Computed values

According to PBEsol ΔSCF on r²SCAN+rVV10 geometries, a surface Zr atom (bonded to 6 O, and to O of the adsorbate; 1.4 Å below the adsorbate-free surface's top heavy atom; one of 3 alike) beside intact adsorbed W(CO)6 on bare, unpassivated (-111) surface of the monoclinic polymorph of ZrO<sub>2</sub> (0.75 nm⁻² coverage) (remark: its lab check passed, but had no case like this; less sure, as electrons probably drifted into a level that the hole pulls down; less sure for a transition metal in a compound) has a Zr 3d5/2 CLS relative to the substrate component of 0.00 eV.